Mn4AuSiC2 (P-6m2, no. 187), neutral Si-on-Mn antisite (site 1 of 2), relative to the pure elements, supercell of 32 atoms
functional: PET-OMat-S (machine-learned potential)
formation energy: 2.52 eV

Rb2Ag4S3 (C2/m, no. 12), Pb on the Ag site (8-fold site), 12.5% Pb-doped
functional: TASK
remark: doubtful
net spin moment of the cell: 0.195 μB
largest spin moment on one atom: 0.048 μB

CaCuAl (I4/mmm, no. 139), (100) surface plane, 8.6 Å thin film
functional: MS0
remark: doubtful: it includes the strain energy of another functional's geometry
surface energy: 0.96 J/m2

Mg3Sc3Pd2Au, (10-10)-cut slab, approximately 12 Å thick, indexed in the ordered unit cell, with In on the outermost Mg sites
functional: r2SCAN
density of states within about 0.2 eV of the Fermi level: 0.731 states/eV per atom